| crystal | space group | theory | states at the Fermi level per eV per atom of its element (Ca 3d) | states at the Fermi level per eV per atom of its element (Ni 3d) | states at the Fermi level per eV per atom of its element (In 5s) | states at the Fermi level per eV per atom of its element (In 5p) |
|---|---|---|---|---|---|---|
| CaNi<sub>2</sub>In<sub>5</sub> | #71 | DFT (r2SCAN) | 0.21 | 0.38 | 0.040 | 0.24 |